DFT results

crystal	symmetry	case	theory	result
Po₂RbSc	R3̄m	-	HSE	magnetization M 0.0 μ_B/atom
B₂Rh₂Sr	Fddd	-	r²SCAN	r.m.s. velocity on the Fermi surface 4.26 10⁵ m/s; a-axis plasma frequency 2.70 eV; unscreened plasma frequency along b 2.43 eV; plasma frequency for light polarized along c 1.69 eV
Ba2(CN2)F2	Cmce	temperature: 900, bands: hse06, carriers: holes, doping: 19	AMSET without the carriers' screening of phonons (r²SCAN's bands fitted to HSE06's, with spin-orbit coupling)	AMSET-predicted Seebeck coefficient α at nh = 10¹⁹ cm⁻³ and T = 900 K 560 μV K⁻¹; maximum p-type power factor at 900 K from AMSET 0.9 μW/(cm K²); maximum p-type power factor along the best axis at 900 K from AMSET 1.3 μW/(cm K²); thermoelectric power factor (PF) anisotropy ratio, best/worst axis, with hole doping optimized for the best axis (AMSET, T = 900 K) 59.6; maximum p-type thermoelectric figure of merit at 900 K (assumed κL) 0.08
Ca₈Fe₂MnN₈	C2/m	-	r²SCAN	magnetization M 0.1 μ_B/atom